Crystal & Symmetry & Method & Remark & Energy of mixing from Ti3MoRu2 and Si3MoRu2 in the P4/mmm structure [meV/atom] \\
\hline
Ti$_3$Si$_3$Mo$_2$Ru$_4$ & I4/mmm & WC & doubtful: it includes the strain energy of another functional's geometry & -140.0 \\